Computed values

We ran HSE06 hybrid DFT on Nb<sub>2</sub>MoO<sub>8</sub> (niobium molybdenum oxide) (Cmm2) (biaxial ε<sub>∥</sub> = +1%, (001) plane) and found that its calculated band gap is 2.57 eV.
We ran WC on Zn<sub>2</sub>MgSi<sub>2</sub>O<sub>7</sub> (P-42<sub>1</sub>m) and found that its calculated band gap is 2.25 eV.
We ran DFT-LDA on MoTiSnS<sub>6</sub> (molybdenum titanium tin sulfide) (P3m1) and found that its calculated band gap is 0.00 eV.
We ran HSE06+D3 on C<sub>2</sub>Cl<sub>16</sub>Si<sub>6</sub> (P-1) (P = 1.5 GPa) and found that its calculated band gap is 5.87 eV.
When PtRhNiAl<sub>3</sub> intermetallic (P4mm) (+1.2% axial strain in the [110] direction) is calculated with r2SCAN meta-GGA, the calculated band gap is 0.00 eV.
When Ge<sub>4</sub>Sn<sub>4</sub>S<sub>2</sub>Te<sub>5</sub>Se (P2/m) (+3% equibiaxial strain in (001), other strain components zero) is calculated with SOGGA, the calculated band gap is 0.00 eV.
When Ag<sub>2</sub>HgSiS<sub>4</sub> (Pmn2<sub>1</sub>) (biaxial ε<sub>∥</sub> = -3%, (001) plane) is calculated with WC, the calculated band gap is 0.48 eV.
When Fe<sub>2</sub>Rh<sub>8</sub>Zn<sub>2</sub>SnPb<sub>3</sub> (I4/mmm) (+0.8% axial strain in the [001] direction) is calculated with HSE12s, the calculated band gap is 0.00 eV.
When CsNaBr<sub>2</sub> (cesium sodium bromide) (P4/nmm) (biaxial ε<sub>∥</sub> = +1.5%, (001) plane) is calculated with N12-SX, the calculated band gap is 5.03 eV.
When Ag<sub>5</sub>Tl<sub>3</sub> intermetallic (C2/m) is calculated with SG4, the calculated band gap is 0.00 eV.
We ran HSEsol on Al<sub>3</sub>Sb<sub>2</sub>As (Cmcm) and found that its calculated band gap is 0.00 eV.
We ran DFT (PBEsol) on La3Ni2Ge2 (Immm) and found that its calculated band gap is 0.00 eV.
We ran HSE06 hybrid DFT on SnSi<sub>4</sub> (tin silicide) (I-4m2) (biaxial ε<sub>∥</sub> = +1%, (001) plane) and found that its calculated band gap is 0.81 eV.
When C<sub>6</sub>H<sub>16</sub>ClIN<sub>2</sub>Zn (C2/c) is calculated with HSEsol, the calculated band gap is 5.82 eV.
We ran N12-SX on K<sub>2</sub>TiN<sub>2</sub> (potassium titanium nitride) (P-3m1) (biaxial ε<sub>∥</sub> = +2.4%, (0001) plane) and found that its calculated band gap is 0.00 eV.
We ran DFT (PBEsol) on Hg3Sn2Se5 (I4/mmm) and found that its calculated band gap is 0.00 eV.
When MgHg<sub>2</sub>Se<sub>3</sub> (magnesium mercury selenide) (Cc) is calculated with HSE06 hybrid DFT, the calculated band gap is 1.05 eV.
When Si<sub>5</sub>Ge<sub>4</sub>Sn (Imm2) (P = 2 GPa) is calculated with GW (G₀W₀@HSE06), the calculated band gap is 0.66 eV.
We ran rVV10 on C<sub>16</sub>H<sub>20</sub>S<sub>2</sub> (P-1) (P = 2 GPa) and found that its calculated band gap is 2.27 eV.
When MnSn<sub>2</sub>TaO<sub>8</sub> (manganese tin tantalum oxide) (Cmmm) is calculated with HSE06 hybrid DFT (remark: doubtful), the calculated band gap is 1.73 eV.
When Sn<sub>4</sub>Si<sub>3</sub>Ge (P3m1) is calculated with BEEF-vdW, the calculated band gap is 0.15 eV.
We ran rev-vdW-DF2 on Ti<sub>2</sub>Ta<sub>2</sub>Nb<sub>2</sub>C<sub>3</sub> (titanium tantalum niobium carbide) (C2/m) and found that its calculated band gap is 0.00 eV.
We ran PBEsol+SOC on SrFeAl<sub>2</sub> intermetallic (Cmcm) (remark: not the ground state) and found that its calculated band gap is 0.00 eV.
When Hf<sub>4</sub>SnSe<sub>6</sub>Te<sub>4</sub> (P3m1) is calculated with HSE06 hybrid DFT, the calculated band gap is 0.00 eV.
When GdInCl<sub>6</sub> (gadolinium indium chloride) (C2/c) is calculated with HSE06+D3(BJ), the calculated band gap is 4.90 eV.
We ran WC on Sc6O (P-31m) and found that its calculated band gap is 0.00 eV.
When Ta<sub>4</sub>Ga<sub>3</sub>Al intermetallic (Pmm2) (+0.5% axial strain in the [001] direction) is calculated with r2SCAN meta-GGA, the calculated band gap is 0.00 eV.
When SnSi2O6 (C2) is calculated with AM05, the calculated band gap is 3.39 eV.
When TiHfN2 (R-3m) (at 8 GPa) is calculated with HSE06 hybrid DFT, the calculated band gap is 0.00 eV.
We ran HSE06 hybrid DFT on Ti<sub>2</sub>NbCo<sub>6</sub>Ni<sub>3</sub> intermetallic (R3m) (+1% equibiaxial strain in (11-20), other strain components zero) and found that its calculated band gap is 0.00 eV.
We ran rev-vdW-DF2 on HfZrSnTe6 (P3m1) and found that its calculated band gap is 0.00 eV.
We ran TPSSh on C<sub>10</sub>H<sub>6</sub>Se<sub>2</sub> (P-1) (P = 1.5 GPa) and found that its calculated band gap is 2.76 eV.